| crystal | system | theory | remark | result |
|---|---|---|---|---|
| Zr in place of one Co atom 3.8 Å below the Si-terminated CoSi2(111) surface | Zr relaxes off the site | r2SCAN+rVV10 on rescaled rev-vdW-DF2 geometries | the same calculation in rev-vdW-DF2 missed its lab check on pure metals; the thin clean slab is slightly more stable with its upper planes slid; a host atom moved far off its site | reaction energy for substituting Zr for Co, consuming solid Zr and forming ferromagnetic solid Co 1.74 eV |
| Au_Ta substitutional defect in amorphous Ta75Si25 | sample mean, one value per site | PBEsol on r2SCAN geometries | not checked against measurements; a learned potential made the glass | substitutional formation energy referenced to bulk Au and bulk Ta 0.26 eV |